Computed values

- bare ruthenium(0001), tris(dimethylamino)silane adsorbed, surface cell area 1.01 nm²: transition-state theory on r2SCAN+rVV10 Arrhenius activation energy Ea,des for desorption of the intact molecule, T = 250 °C 2.07 eV, log10 of the pre-exponential for desorption of the adsorbed molecule without reaction, in s⁻¹, at 250 °C 21.6, common logarithm of k_des in s⁻¹ for the molecularly adsorbed species leaving intact at 150 °C -3.0, common logarithm of k_des in s⁻¹ for the molecularly adsorbed species leaving intact at 250 °C 1.7, common logarithm of k_des in s⁻¹ for the molecularly adsorbed species leaving intact at 350 °C 4.9, common logarithm of k_des in s⁻¹ for the molecularly adsorbed species leaving intact at 450 °C 7.1
- methylated a-SiO₂ slab modeling SiOCH, bearing 2.8 Si-CH₃ groups and 1.4 OH groups per nm², C6H6 adsorbed, surface cell area 1.45 nm²: transition-state theory on r2SCAN+rVV10 (remark: not checked against measurements; one patch of a glass that a learned potential made; the slab may have a lower form) Arrhenius activation energy Ea,des for desorption of the intact molecule, T = 250 °C 0.46 eV, log10 of the pre-exponential for desorption of the adsorbed molecule without reaction, in s⁻¹, at 250 °C 15.1, common logarithm of k_des in s⁻¹ for the molecularly adsorbed species leaving intact at 150 °C 9.5, common logarithm of k_des in s⁻¹ for the molecularly adsorbed species leaving intact at 250 °C 10.6, common logarithm of k_des in s⁻¹ for the molecularly adsorbed species leaving intact at 350 °C 11.3, common logarithm of k_des in s⁻¹ for the molecularly adsorbed species leaving intact at 450 °C 11.8
- amorphous Al₂O₃ surface with an OH density of 7.2 nm⁻², (cyclopentadienyl)indium adsorbed, surface cell area 1.11 nm²: transition-state theory on ωB97M-V//r2SCAN+rVV10 (remark: not checked against measurements; one patch of a glass that a learned potential made; the adsorbed molecule has a nearly broken bond; the slab has a lower form) Arrhenius activation energy Ea,des for desorption of the intact molecule, T = 250 °C 0.91 eV, common logarithm of k_des in s⁻¹ for the molecularly adsorbed species leaving intact at 150 °C 5.9, common logarithm of k_des in s⁻¹ for the molecularly adsorbed species leaving intact at 250 °C 8.0, common logarithm of k_des in s⁻¹ for the molecularly adsorbed species leaving intact at 350 °C 9.4, common logarithm of k_des in s⁻¹ for the molecularly adsorbed species leaving intact at 450 °C 10.3
- non-crystalline Si₃N₄ with 4.3 surface NH₂ and 4.3 surface NH per square nanometer, bis(diethylamino)silane adsorbed, surface cell area 2.33 nm²: transition-state theory on rev-vdW-DF2//r2SCAN+rVV10 (remark: not checked against measurements; one patch of a glass that a learned potential made; the slab has a lower form) Arrhenius activation energy Ea,des for desorption of the intact molecule, T = 250 °C 0.70 eV, common logarithm of k_des in s⁻¹ for the molecularly adsorbed species leaving intact at 150 °C 10.6, common logarithm of k_des in s⁻¹ for the molecularly adsorbed species leaving intact at 250 °C 12.2
- bare molybdenum(110), tricarbonyl(cycloheptatriene)molybdenum adsorbed on a full inhibitor layer of (dimethylamino)trimethylsilane (bound by SiMe3(NMe2) → SiC5H14N* + ½ H2; 2.0 per nm²), less one molecule per cell,, surface cell area 1.54 nm²: transition-state theory on r2SCAN+rVV10 (remark: not checked against measurements; the adsorbed molecule has taken so much charge that it has all but reacted; with estimated vibrations) Arrhenius activation energy Ea,des for desorption of the intact molecule, T = 250 °C 5.91 eV, log10 of the pre-exponential for desorption of the adsorbed molecule without reaction, in s⁻¹, at 250 °C 21.3, common logarithm of k_des in s⁻¹ for the molecularly adsorbed species leaving intact at 150 °C -49.0, common logarithm of k_des in s⁻¹ for the molecularly adsorbed species leaving intact at 250 °C -35.6, common logarithm of k_des in s⁻¹ for the molecularly adsorbed species leaving intact at 350 °C -26.4
- bare tungsten(110), iodoethane adsorbed, surface cell area 1.13 nm²: transition-state theory on r2SCAN+rVV10 Arrhenius activation energy Ea,des for desorption of the intact molecule, T = 250 °C 1.47 eV, log10 of the pre-exponential for desorption of the adsorbed molecule without reaction, in s⁻¹, at 250 °C 16.3, common logarithm of k_des in s⁻¹ for the molecularly adsorbed species leaving intact at 150 °C -1.2, common logarithm of k_des in s⁻¹ for the molecularly adsorbed species leaving intact at 250 °C 2.2, common logarithm of k_des in s⁻¹ for the molecularly adsorbed species leaving intact at 350 °C 4.4, common logarithm of k_des in s⁻¹ for the molecularly adsorbed species leaving intact at 450 °C 6.0
- bare TiN(100), bis(tert-butylimido)bis(dimethylamido)molybdenum adsorbed, 1.78 nm² cell: transition-state theory on r2SCAN+rVV10 (remark: not checked against measurements) Arrhenius activation energy Ea,des for desorption of the intact molecule, T = 250 °C 4.30 eV, log10 of the pre-exponential for desorption of the adsorbed molecule without reaction, in s⁻¹, at 250 °C 24.7, common logarithm of k_des in s⁻¹ for the molecularly adsorbed species leaving intact at 150 °C -26.5, common logarithm of k_des in s⁻¹ for the molecularly adsorbed species leaving intact at 250 °C -16.7, common logarithm of k_des in s⁻¹ for the molecularly adsorbed species leaving intact at 350 °C -10.1, common logarithm of k_des in s⁻¹ for the molecularly adsorbed species leaving intact at 450 °C -5.3
- hydroxylated m-ZrO₂(-111) with 4.5 bridging OH/nm², HfCl4 adsorbed on a full inhibitor layer of aniline (bound by aniline + OH* → C6H6N* + H2O; 2.3 per nm²), surface cell area 1.33 nm²: transition-state theory on rev-vdW-DF2//r2SCAN+rVV10 (remark: not checked against measurements; with estimated vibrations) Arrhenius activation energy Ea,des for desorption of the intact molecule, T = 250 °C 1.11 eV, common logarithm of k_des in s⁻¹ for the molecularly adsorbed species leaving intact at 150 °C 4.0, common logarithm of k_des in s⁻¹ for the molecularly adsorbed species leaving intact at 250 °C 6.6, common logarithm of k_des in s⁻¹ for the molecularly adsorbed species leaving intact at 350 °C 8.3
- amorphous HfO₂ surface with an OH density of 6.7 nm⁻², (cyclopentadienyl)tris(dimethylamido)hafnium adsorbed on a full inhibitor layer of HCOOH (bound by HCOOH + OH* → CHO2* + H2O; 6.7 per nm²), less one molecule per cell,, surface cell area 1.19 nm²: transition-state theory on ωB97M-V//r2SCAN+rVV10 (remark: not checked against measurements; one patch of a glass that a learned potential made; with estimated vibrations) Arrhenius activation energy Ea,des for desorption of the intact molecule, T = 250 °C 1.07 eV, common logarithm of k_des in s⁻¹ for the molecularly adsorbed species leaving intact at 150 °C 6.3, common logarithm of k_des in s⁻¹ for the molecularly adsorbed species leaving intact at 250 °C 8.8, common logarithm of k_des in s⁻¹ for the molecularly adsorbed species leaving intact at 350 °C 10.4
- bare cobalt(0001), MoCl5 adsorbed on a full inhibitor layer of 3-hexyne (bound by hexyne → C6H9* + ½ H2; 3.4 per nm²), less one molecule per cell,, surface cell area 1.47 nm²: transition-state theory on rev-vdW-DF2//r2SCAN+rVV10 (remark: not checked against measurements; with estimated vibrations) Arrhenius activation energy Ea,des for desorption of the intact molecule, T = 400 °C 2.22 eV, common logarithm of k_des in s⁻¹ for the molecularly adsorbed species leaving intact at 250 °C -3.5, common logarithm of k_des in s⁻¹ for the molecularly adsorbed species leaving intact at 400 °C 1.3, common logarithm of k_des in s⁻¹ for the molecularly adsorbed species leaving intact at 550 °C 4.3